First-principles data

We ran one-shot HSE06 on r2SCAN+rVV10 orbitals and geometries on a free-standing (011) film of 8 cation layers cut from monoclinic (P21/c) Hf0.5Zr0.5O2 (Hf and Zr in alternate planes, with 1 HCl taken up on each face per 38 Å² cell) (remark: not checked against measurements) and found that its surface energy γ (mean of both faces, relative to the crystal and free HCl at 0 K) is 0.4 J m-2, its ΔE vs. bulk m-phase (P21/c) and free HCl at 0 K is 121.8 meV per cation and its ΔE_ads per HCl vs. the bare slab (exothermic if negative) is -2.655 eV.
When a Zn atom (neighbours O at 1.86, 1.86 and 1.87 Å; nearest metal Zn at 2.93 Å; 2.38 Å from the defect) at an O vacancy (charge +2; the missing O was bonded to 1 Ga and 2 Zn; nearest metals Zn at 2.4 Å, Zn at 2.5 Å, Ga at 3.0 Å, Zn at 3.1 Å and Ga at 3.3 Å) in amorphous In-Ga-Zn oxide (In:Ga:Zn = 1:1:2) is calculated with HSE06 ΔSCF on r2SCAN geometries (remark: not checked against measurements; a learned potential made the glass; without the cell's charged background, about 0.2 eV higher per unit of positive charge), the ΔE_B(Zn 2p) with respect to the pristine-film Zn average is 0.66 eV.
When gaseous AlH3(py) (name: trihydrido(pyridine)aluminium) is calculated with binary-encounter-Bethe (BEB) theory on G0W0 levels//ωB97X-D3(BJ) (remark: not checked against measurements), the total ionization cross section at an incident electron energy of 70 eV is 17.2 Å², the total ionization cross section at an incident electron energy of 100 eV is 16.4 Å², the total ionization cross section at an incident electron energy of 200 eV is 12.8 Å², the total ionization cross section at an incident electron energy of 500 eV is 7.38 Å² and the total ionization cross section at an incident electron energy of 1000 eV is 4.45 Å².
We ran DFT (r2SCAN) on an O atom (bonded to 3 Zn at 1.89 to 1.95 Å) in amorphous oxide with a metal composition of In:Ga:Zn = 1:1:4 (defect-free, melt-quenched sample 6) (remark: such values missed their lab check; a learned potential made the glass) and found that its oxygen-17 quadrupolar coupling C_Q is 4.65 MHz and its η_Q is 0.72.
We ran r2SCAN+rVV10 on a C atom (bonded to 2 H, C and Al; C-C 1.54 Å, C-Al 1.98 Å) of intact adsorbed AlEt3 on hydroxylated m-ZrO2(-111) at a bridging OH coverage of 4.5 nm⁻² (surface coverage 0.75 nm⁻²) (remark: a bond of the surface opens) and found that its C-H bond distance is 1.10 Å and its height h above the top non-H atom of the adsorbate-free slab is 3.7 Å.
When interstitial Cu at the perfect screw dislocation in cubic InP (F-43m, #216) (Burgers vector 1/2⟨110⟩, line along ⟨110⟩, core structure: glide set, reconstructed with a double period, one defect per 16.7 Å of line) is calculated with DFT (r2SCAN) (remark: this method missed its lab check in Si; the core shifts or is rebuilt, so it depends on the defects' spacing), the dislocation binding energy for a Fermi level 0.25 eV above the valence band maximum, positive if attractive is 0.86 eV and the dislocation binding energy for a Fermi level 0.93 eV above the valence band maximum, positive if attractive is 1.07 eV.
We ran DFT (r2SCAN) on an O atom (bonded to 3 Ga; 2.83 Å from the defect) at an O vacancy holding two H (charge +2; as one H on metal and a hydroxyl; the missing O was bonded to 3 Ga; nearest metals Ga at 1.9 Å, Ga at 1.9 Å, Ga at 3.1 Å, Ga at 3.8 Å and Ga at 3.9 Å) in amorphous indium gallium oxide with an atomic In:Ga ratio of 1:5 (remark: not checked against measurements; a learned potential made the glass; without the cell's charged background, about 0.2 eV higher per unit of positive charge; with the core hole its sign may differ) and found that its initial-state chemical shift of the O 1s binding energy from its mean in the defect-free film is 0.00 eV and its initial-state contribution to the O 1s binding energy shift, referenced to the same atom with no defect present is 0.13 eV.
When a shorted capacitor of polar (Pca21) Hf0.5Zr0.5O2 (001) between Ti-ended TiN(111) electrodes (8 cation planes thick, ordered alloy, at -1% biaxial strain, rock-salt TiN strained to fit the film, abrupt single-domain model, polarization counted from cubic fluorite) is calculated with r2SCAN+rVV10 (remark: not checked against measurements), the E_⊥ in the film (normal to the film plane, negative if opposing P) is 0.0 MV/cm.
We ran HSE06 at r2SCAN's lattice on a F–N defect pair (FO–NO) in cassiterite (O2Sn) (charge 0, C2v symmetry, local vibrational mode: the 2nd highest of 3) (remark: its lab check passed, but had no case like this; may lie within the host's longitudinal optical band) and found that its harmonic wavenumber is 798 cm^-1.
We ran DFT (r2SCAN) on an O atom (bonded to 3 In and 1 Zn; 3.24 Å from the defect) at an O vacancy with one H 3.7 Å away (charge +1; as H on metal; the missing O was bonded to 3 In and 1 Zn; the metals nearest to the vacant site are Zn at 1.6 Å, In at 2.1 Å, In at 2.6 Å, Zn at 3.0 Å and In at 3.0 Å) in amorphous oxide with a metal composition of In:Ga:Zn = 5:1:3 (remark: such values missed their lab check; a learned potential made the glass) and found that its oxygen-17 quadrupolar coupling C_Q is -2.60 MHz and its η_Q is 0.16.
When one impact of a neutral 50 eV Ar atom on rearranged form of amorphous Si3N4 with F and NH (incident along the normal, aimed at a point 0.1 Å from the middle of the widest gap between the top atoms, on a line that passes 0.24 Å from H 1.7 Å below the top and 0.37 Å from N 2.5 Å below the top, slab at 0 K, at the moment of the greatest force on the projectile) is calculated with RPBE on r2SCAN geometries (remark: not checked against measurements; one trajectory, not a mean; a learned potential made the glass), the potential energy U, with U = 0 for the slab at rest and the projectile infinitely far away is 12.76 eV.
We ran RPBE//r2SCAN+rVV10 on the reaction O-SiH2(NEt2)* + H2O → O-SiH2(OH)* + HNEt2 (co-reactant's ligand exchange; following O-H* + SiH2(NEt2)2 → O-SiH2(NEt2)* + HNEt2; the grafted Si is bonded to one O of the surface) on monoclinic HfO2(-111) with hydroxyl coverages of 2.3 OH/nm² (terminal) and 2.3 OH/nm² (bridging) (1.31 nm² surface cell) (remark: r2SCAN+rVV10 missed its lab check on barriers; a higher saddle may lie on the way; the barrier may be largely the molecule's release from another site) and found that its forward barrier, highest climb from a minimum to a saddle point is 0.39 eV, its transition state energy with respect to the isolated reactants is -0.07 eV, its ΔE‡_rev (referenced to an intermediate) is 0.43 eV and its overall energy barrier including desorption (largest rise from any state to a later one) is 0.39 eV.